crystal	space group	functional	volume [Å³ per atom]
ordered Ga0.4Al0.6As	Imm2	DFT-PBEsol	22.8
Al3 Cd3 O1 S2 Sb3	Cm	DFT-PBEsol	25.1